- AlN [P6_3mc, No. 186], cleavage along a (10-10) plane doped with As at N sites, wurtzite structure, 1.62 As per nm² or 1 per 4 primitive cells of the plane, neutral cell, cut between atomic planes 1.79 Å apart, with Al and N outermost on both sides: DFT-r2SCAN rigid separation energy (rigidly separated, far apart) 5.419 J/m²
- PbS [Fm-3m, No. 225], brittle cleavage parallel to the (110) crystallographic plane, cut between atomic planes 2.11 Å apart, with Pb and S outermost on both sides: DFT-r2SCAN rigid separation energy (at a rigid opening of 0.15 Å) 0.030 J/m², rigid separation energy (at a rigid opening of 0.3 Å) 0.103 J/m², rigid separation energy (at a rigid opening of 0.45 Å) 0.201 J/m², rigid separation energy (at a rigid opening of 0.6 Å) 0.311 J/m², rigid separation energy (at a rigid opening of 0.64 Å) 0.341 J/m², rigid separation energy (at a rigid opening of 0.8 Å) 0.460 J/m²
- Al3Ni2 [P-3m1, No. 164], brittle cleavage parallel to the (0001) crystallographic plane, D513 structure, cut between atomic planes 1.44 Å apart, with Al outermost on both sides: DFT-r2SCAN rigid separation energy (at a rigid opening of 1.4 Å) 2.728 J/m², rigid separation energy (at a rigid opening of 1.9 Å) 3.405 J/m², rigid separation energy (at a rigid opening of 2.6 Å) 3.700 J/m², rigid separation energy (at a rigid opening of 3.6 Å) 3.802 J/m², rigid separation energy (rigidly separated, far apart) 3.811 J/m²
- Cu [Fm-3m, No. 225], brittle cleavage parallel to the (311) crystallographic plane, cut between atomic planes 1.08 Å apart: DFT-r2SCAN rigid separation energy (at a rigid opening of 0.15 Å) 0.104 J/m², rigid separation energy (at a rigid opening of 0.3 Å) 0.347 J/m², rigid separation energy (at a rigid opening of 0.45 Å) 0.662 J/m², rigid separation energy (at a rigid opening of 0.6 Å) 1.001 J/m², rigid separation energy (at a rigid opening of 0.8 Å) 1.447 J/m², rigid separation energy (at a rigid opening of 1.05 Å) 1.954 J/m²
- TiN [Fm-3m], cleavage on the (211) plane, cut between atomic planes 0.86 Å apart, with Ti and N outermost on both sides: DFT-r2SCAN (remark: r2SCAN probably overstates the clean faces' magnetism) rigid separation energy (at a rigid opening of 1.4 Å) 5.787 J/m², rigid separation energy (at a rigid opening of 1.9 Å) 6.857 J/m², rigid separation energy (at a rigid opening of 2.6 Å) 7.526 J/m², rigid separation energy (at a rigid opening of 3.6 Å) 7.877 J/m², rigid separation energy (rigidly separated, far apart) 8.022 J/m²
- Rh [Fm-3m, No. 225], cleavage along a (111) plane doped with Be at Rh sites, 4.0 Be per nm² or 1 per 4 primitive cells of the plane, neutral cell, cut between atomic planes 2.19 Å apart: DFT-r2SCAN rigid separation energy (at a rigid opening of 0.25 Å) 0.428 J/m², rigid separation energy (at a rigid opening of 0.45 Å) 1.075 J/m², rigid separation energy (at a rigid opening of 0.65 Å) 1.753 J/m², rigid separation energy (at a rigid opening of 0.9 Å) 2.502 J/m², rigid separation energy (at a rigid opening of 1.4 Å) 3.545 J/m², rigid separation energy (at a rigid opening of 2.2 Å) 4.290 J/m²
- Al [Fm-3m], cleavage through a sheet of Ga on Al sites in the (111) plane, 3.63 Ga per nm² or 1 per 4 primitive cells of the plane, neutral cell, cut between atomic planes 2.30 Å apart: DFT-r2SCAN rigid separation energy (rigidly separated, far apart) 1.741 J/m²
- Si [Fd-3m], cleavage through a sheet of Bi on Si sites in the (111) plane, 1.95 Bi per nm² or 1 per 4 primitive cells of the plane, neutral cell, cut between atomic planes 2.36 Å apart: DFT-r2SCAN rigid separation energy (at a rigid opening of 2.2 Å) 2.522 J/m², rigid separation energy (rigidly separated, far apart) 2.639 J/m²
- NTa [P-6m2, No. 187], brittle cleavage parallel to the (10-10) crystallographic plane, WC-type structure, cut between atomic planes 1.70 Å apart, with N outermost on one side and Ta on the other: DFT-r2SCAN rigid separation energy (at a rigid opening of 1.05 Å) 5.224 J/m², rigid separation energy (at a rigid opening of 1.4 Å) 6.220 J/m², rigid separation energy (at a rigid opening of 1.9 Å) 6.671 J/m², rigid separation energy (at a rigid opening of 2.6 Å) 6.826 J/m², rigid separation energy (at a rigid opening of 3.6 Å) 6.908 J/m², rigid separation energy (rigidly separated, far apart) 6.956 J/m²
- FeAl [Pm-3m], cleavage on the (110) plane, cut between atomic planes 2.01 Å apart, with Fe and Al outermost on both sides: DFT-r2SCAN (remark: a lower, probably false magnetic state was set aside) rigid separation energy (at a rigid opening of 0.15 Å) 0.168 J/m², rigid separation energy (at a rigid opening of 0.3 Å) 0.573 J/m², rigid separation energy (at a rigid opening of 0.45 Å) 1.100 J/m², rigid separation energy (at a rigid opening of 0.6 Å) 1.671 J/m², rigid separation energy (at a rigid opening of 0.8 Å) 2.414 J/m², rigid separation energy (at a rigid opening of 1.05 Å) 3.214 J/m²
- Mo [Im-3m], cleavage through a sheet of interstitial H in the (100) plane, 20.14 H per nm² or 2 per primitive cell of the plane, neutral cell, cut between atomic planes 1.58 Å apart: DFT-r2SCAN (remark: r2SCAN probably overstates the clean faces' magnetism) rigid separation energy (at a rigid opening of 0.25 Å) 0.240 J/m², rigid separation energy (at a rigid opening of 0.45 Å) 0.716 J/m², rigid separation energy (at a rigid opening of 0.65 Å) 1.297 J/m², rigid separation energy (at a rigid opening of 0.9 Å) 2.014 J/m², rigid separation energy (at a rigid opening of 1.4 Å) 3.106 J/m², rigid separation energy (at a rigid opening of 2.2 Å) 3.789 J/m²
- NiAl [Pm-3m], cleavage on the (110) plane, cut between atomic planes 2.02 Å apart, with Ni and Al outermost on both sides: DFT-r2SCAN rigid separation energy (at a rigid opening of 0.15 Å) 0.128 J/m², rigid separation energy (at a rigid opening of 0.3 Å) 0.430 J/m², rigid separation energy (at a rigid opening of 0.45 Å) 0.821 J/m², rigid separation energy (at a rigid opening of 0.52 Å) 1.015 J/m², rigid separation energy (at a rigid opening of 0.6 Å) 1.237 J/m², rigid separation energy (at a rigid opening of 0.8 Å) 1.771 J/m²
- Au [Fm-3m, No. 225], cleavage along a (111) plane doped with In at Au sites, 3.39 In per nm² or 1 per 4 primitive cells of the plane, neutral cell, cut between atomic planes 2.38 Å apart: DFT-r2SCAN rigid separation energy (at a rigid opening of 0.25 Å) 0.131 J/m², rigid separation energy (at a rigid opening of 0.45 Å) 0.329 J/m², rigid separation energy (at a rigid opening of 0.65 Å) 0.532 J/m², rigid separation energy (at a rigid opening of 0.9 Å) 0.759 J/m², rigid separation energy (at a rigid opening of 1.4 Å) 1.093 J/m², rigid separation energy (at a rigid opening of 2.2 Å) 1.363 J/m²
- CSi [P6_3mc, No. 186], cleavage fracture along a (0001) sheet of H_i defects, 4H polytype, 24.4 H per nm² or 2 per primitive cell of the plane, neutral cell, cut between atomic planes 1.89 Å apart, with Si outermost on one side and C on the other: DFT-r2SCAN (remark: the guests by themselves already part the crystal) rigid separation energy (at a rigid opening of 2.2 Å) 0.040 J/m²
- IrAl [Pm-3m], cleavage on the (110) plane, cut between atomic planes 2.12 Å apart, with Ir and Al outermost on both sides: DFT-r2SCAN rigid separation energy (at a rigid opening of 0.15 Å) 0.173 J/m², rigid separation energy (at a rigid opening of 0.3 Å) 0.570 J/m², rigid separation energy (at a rigid opening of 0.45 Å) 1.053 J/m², rigid separation energy (at a rigid opening of 0.6 Å) 1.548 J/m², rigid separation energy (at a rigid opening of 0.8 Å) 2.155 J/m², rigid separation energy (at a rigid opening of 1.05 Å) 2.788 J/m²
- In [I4/mmm], cleavage on the (100) plane, body-centred tetragonal structure, cut between atomic planes 1.61 Å apart: DFT-r2SCAN (remark: in r2SCAN the structure is unstable, or nearly so, even before it's strained) rigid separation energy (at a rigid opening of 1.05 Å) 0.339 J/m², rigid separation energy (at a rigid opening of 1.4 Å) 0.454 J/m², rigid separation energy (at a rigid opening of 1.9 Å) 0.582 J/m², rigid separation energy (at a rigid opening of 2.6 Å) 0.696 J/m², rigid separation energy (at a rigid opening of 3.6 Å) 0.766 J/m², rigid separation energy (rigidly separated, far apart) 0.795 J/m²
- Ru [P6_3/mmc, No. 194], brittle cleavage parallel to the (10-10) crystallographic plane, cut between atomic planes 1.56 Å apart: DFT-r2SCAN (remark: r2SCAN probably overstates the clean faces' magnetism) rigid separation energy (at a rigid opening of 1.05 Å) 3.727 J/m², rigid separation energy (at a rigid opening of 1.4 Å) 4.738 J/m², rigid separation energy (at a rigid opening of 1.9 Å) 5.622 J/m², rigid separation energy (at a rigid opening of 2.6 Å) 6.171 J/m², rigid separation energy (at a rigid opening of 3.6 Å) 6.433 J/m², rigid separation energy (rigidly separated, far apart) 6.508 J/m²
- Al3V [I4/mmm, No. 139], brittle cleavage parallel to the (001) crystallographic plane, D022 structure, cut between atomic planes 2.06 Å apart, with Al outermost on one side and V and Al on the other: DFT-r2SCAN (remark: r2SCAN probably overstates the clean faces' magnetism) rigid separation energy (at a rigid opening of 1.05 Å) 2.402 J/m², rigid separation energy (at a rigid opening of 1.4 Å) 3.112 J/m², rigid separation energy (at a rigid opening of 1.9 Å) 3.766 J/m², rigid separation energy (at a rigid opening of 2.6 Å) 4.174 J/m², rigid separation energy (at a rigid opening of 3.6 Å) 4.347 J/m², rigid separation energy (rigidly separated, far apart) 4.396 J/m²
- Co [P6_3/mmc, No. 194], cleavage along a (0001) plane doped with Al at Co sites, 4.78 Al per nm² or 1 per 4 primitive cells of the plane, neutral cell, cut between atomic planes 1.98 Å apart: DFT-PBEsol rigid separation energy (at a rigid opening of 0.25 Å) 0.407 J/m², rigid separation energy (at a rigid opening of 0.45 Å) 1.036 J/m², rigid separation energy (at a rigid opening of 0.54 Å) 1.345 J/m², rigid separation energy (at a rigid opening of 0.65 Å) 1.720 J/m², rigid separation energy (at a rigid opening of 0.9 Å) 2.510 J/m², rigid separation energy (at a rigid opening of 1.4 Å) 3.646 J/m²
- Al2O3 [R-3c, No. 167], cleavage fracture along a (01-12) sheet of H_i defects, corundum-type structure, 8.2 H per nm² or 2 per primitive cell of the plane, neutral cell, cut between atomic planes 1.35 Å apart, with O outermost on both sides: DFT-r2SCAN rigid separation energy (at a rigid opening of 2.2 Å) 3.653 J/m², rigid separation energy (rigidly separated, far apart) 3.854 J/m²
- LiNbO3 [R3c, No. 161], brittle cleavage parallel to the (11-20) crystallographic plane, LiNbO3-type structure, a corrugated cut whose sides interlock by 0.73 Å, with O outermost on both sides: DFT-r2SCAN (remark: this cut was chosen for its relaxed work, and a flat one may break fewer bonds) rigid separation energy (at a rigid opening of 1.4 Å) 2.893 J/m², rigid separation energy (at a rigid opening of 1.9 Å) 3.477 J/m², rigid separation energy (at a rigid opening of 2.6 Å) 3.848 J/m², rigid separation energy (at a rigid opening of 3.6 Å) 4.012 J/m², rigid separation energy (rigidly separated, far apart) 4.061 J/m²
- F2Mg [P4_2/mnm, No. 136], brittle cleavage parallel to the (100) crystallographic plane, rutile-type structure, cut between atomic planes 0.49 Å apart, with F outermost on both sides: DFT-r2SCAN rigid separation energy (at a rigid opening of 0.15 Å) 0.081 J/m², rigid separation energy (at a rigid opening of 0.3 Å) 0.271 J/m², rigid separation energy (at a rigid opening of 0.45 Å) 0.511 J/m², rigid separation energy (at a rigid opening of 0.49 Å) 0.577 J/m², rigid separation energy (at a rigid opening of 0.6 Å) 0.760 J/m², rigid separation energy (at a rigid opening of 0.8 Å) 1.069 J/m²
- MoSi2 [I4/mmm, No. 139], brittle cleavage parallel to the (112) crystallographic plane, C11b structure, cut between atomic planes 0.67 Å apart, with Si outermost on both sides: DFT-r2SCAN rigid separation energy (at a rigid opening of 0.15 Å) 0.170 J/m², rigid separation energy (at a rigid opening of 0.3 Å) 0.585 J/m², rigid separation energy (at a rigid opening of 0.45 Å) 1.139 J/m², rigid separation energy (at a rigid opening of 0.6 Å) 1.759 J/m², rigid separation energy (at a rigid opening of 0.67 Å) 2.056 J/m², rigid separation energy (at a rigid opening of 0.8 Å) 2.604 J/m²
- AuAl2 [Fm-3m], cleavage on the (111) plane, fluorite-type structure, cut between atomic planes 1.73 Å apart, with Al outermost on both sides: DFT-r2SCAN rigid separation energy (at a rigid opening of 1.05 Å) 1.475 J/m², rigid separation energy (at a rigid opening of 1.4 Å) 1.860 J/m², rigid separation energy (at a rigid opening of 1.9 Å) 2.189 J/m², rigid separation energy (at a rigid opening of 2.6 Å) 2.398 J/m², rigid separation energy (at a rigid opening of 3.6 Å) 2.496 J/m², rigid separation energy (rigidly separated, far apart) 2.525 J/m²
- CoSi2 [Fm-3m, No. 225], brittle cleavage parallel to the (110) crystallographic plane, fluorite-type structure, cut between atomic planes 1.88 Å apart, with Co and Si outermost on both sides: DFT-r2SCAN rigid separation energy (at a rigid opening of 0.15 Å) 0.152 J/m², rigid separation energy (at a rigid opening of 0.3 Å) 0.515 J/m², rigid separation energy (at a rigid opening of 0.45 Å) 0.969 J/m², rigid separation energy (at a rigid opening of 0.49 Å) 1.095 J/m², rigid separation energy (at a rigid opening of 0.6 Å) 1.436 J/m², rigid separation energy (at a rigid opening of 0.8 Å) 2.003 J/m²
- Ga2O3 [C2/m, No. 12], brittle cleavage parallel to the (100) crystallographic plane, β-gallia-type structure, axes b < c < a, β = 104°, cut between atomic planes 1.83 Å apart, with O outermost on both sides: DFT-r2SCAN rigid separation energy (at a rigid opening of 0.15 Å) 0.111 J/m², rigid separation energy (at a rigid opening of 0.3 Å) 0.331 J/m², rigid separation energy (at a rigid opening of 0.38 Å) 0.462 J/m², rigid separation energy (at a rigid opening of 0.45 Å) 0.573 J/m², rigid separation energy (at a rigid opening of 0.6 Å) 0.798 J/m², rigid separation energy (at a rigid opening of 0.8 Å) 1.051 J/m²
- Pt [Fm-3m, No. 225], cleavage along a (111) plane doped with Ru at Pt sites, 3.72 Ru per nm² or 1 per 4 primitive cells of the plane, neutral cell, cut between atomic planes 2.27 Å apart: DFT-r2SCAN (remark: a lower, probably false magnetic state was set aside) rigid separation energy (rigidly separated, far apart) 3.787 J/m²
- HfO2 [P2_1/c, No. 14], brittle cleavage parallel to the (001) crystallographic plane, baddeleyite structure, axes a < b < c, β = 100°, cut between atomic planes 0.21 Å apart, with O outermost on both sides: DFT-r2SCAN rigid separation energy (at a rigid opening of 1.05 Å) 3.176 J/m², rigid separation energy (at a rigid opening of 1.4 Å) 3.891 J/m², rigid separation energy (at a rigid opening of 1.9 Å) 4.462 J/m², rigid separation energy (at a rigid opening of 2.6 Å) 4.798 J/m², rigid separation energy (at a rigid opening of 3.6 Å) 4.939 J/m², rigid separation energy (rigidly separated, far apart) 4.975 J/m²
- Be [P6_3/mmc, No. 194], brittle cleavage parallel to the (01-12) crystallographic plane, cut between atomic planes 0.44 Å apart: DFT-r2SCAN rigid separation energy (at a rigid opening of 0.15 Å) 0.166 J/m², rigid separation energy (at a rigid opening of 0.3 Å) 0.573 J/m², rigid separation energy (at a rigid opening of 0.45 Å) 1.114 J/m², rigid separation energy (at a rigid opening of 0.6 Å) 1.709 J/m², rigid separation energy (at a rigid opening of 0.8 Å) 2.495 J/m², rigid separation energy (at a rigid opening of 1.05 Å) 3.295 J/m²
- BaTiO3 [P4mm], cleavage on the (100) plane, tetragonal perovskite structure, cut between atomic planes 1.99 Å apart, with Ti and O outermost on one side and Ba and O on the other: DFT-r2SCAN (remark: in r2SCAN the structure is unstable, or nearly so, even before it's strained; may depend on the slab's thickness) rigid separation energy (rigidly separated, far apart) 2.549 J/m²
- Ir [Fm-3m], cleavage on the (211) plane, cut between atomic planes 0.78 Å apart: DFT-r2SCAN rigid separation energy (at a rigid opening of 0.15 Å) 0.216 J/m², rigid separation energy (at a rigid opening of 0.3 Å) 0.709 J/m², rigid separation energy (at a rigid opening of 0.45 Å) 1.309 J/m², rigid separation energy (at a rigid opening of 0.6 Å) 1.922 J/m², rigid separation energy (at a rigid opening of 0.8 Å) 2.683 J/m², rigid separation energy (at a rigid opening of 1.05 Å) 3.509 J/m²
- Al3Ta [I4/mmm, No. 139], brittle cleavage parallel to the (001) crystallographic plane, D022 structure, cut between atomic planes 2.12 Å apart, with Al outermost on one side and Ta and Al on the other: DFT-r2SCAN rigid separation energy (at a rigid opening of 0.15 Å) 0.118 J/m², rigid separation energy (at a rigid opening of 0.3 Å) 0.416 J/m², rigid separation energy (at a rigid opening of 0.45 Å) 0.819 J/m², rigid separation energy (at a rigid opening of 0.6 Å) 1.271 J/m², rigid separation energy (at a rigid opening of 0.65 Å) 1.421 J/m², rigid separation energy (at a rigid opening of 0.8 Å) 1.882 J/m²